When Al(C2H5)2F* → Al(C2H5)2* + F* on Al/Rh-terminated RhAl(110) is calculated with rev-vdW-DF2, the breaking Al-F bond distance at the TS is 3.09 angstrom, the imaginary frequency of the transition state (magnitude, rigid slab) is 55 1/cm, the net atomic Bader charges summed over the adsorbate in the transition state is -0.28 e and the ΔZPE‡ (forward) is -0.05 eV.
When the dissociation of adsorbed Al(CH3)F2 into adsorbed Al(CH3)F and F on Mo(110) is calculated with rev-vdW-DF2, the breaking Al-F bond distance at the TS is 3.14 angstrom, the imaginary frequency of the transition state (magnitude, rigid slab) is 19 1/cm, the net atomic Bader charges summed over the adsorbate in the transition state is -0.60 e and the ΔZPE‡ (forward) is -0.03 eV.
When Al(N(CH3)2)3F* → Al(N(CH3)2)3* + F* on the Al-terminated RuAl(100) surface is calculated with rev-vdW-DF2, the breaking Al-F bond distance at the TS is 2.46 angstrom, the imaginary frequency of the transition state (magnitude, rigid slab) is 70 1/cm, the net atomic Bader charges summed over the adsorbate in the transition state is -1.49 e and the ΔZPE‡ (forward) is -0.07 eV.
We ran rev-vdW-DF2 on AlClF2(ads) → AlClF(ads) + F(ads) on Al-terminated Al3Ta(110) and found that its breaking Al-F bond distance at the TS is 2.60 angstrom, its imaginary frequency of the transition state (magnitude, rigid slab) is 117 1/cm, its net atomic Bader charges summed over the adsorbate in the transition state is -1.32 e and its ΔZPE‡ (forward) is -0.03 eV.
When the dissociation of adsorbed AlHF into adsorbed AlH and F on Ru(0001) is calculated with rev-vdW-DF2, the breaking Al-F bond distance at the TS is 2.68 angstrom, the imaginary frequency of the transition state (magnitude, rigid slab) is 149 1/cm, the net atomic Bader charges summed over the adsorbate in the transition state is 0.42 e and the ΔZPE‡ (forward) is -0.04 eV.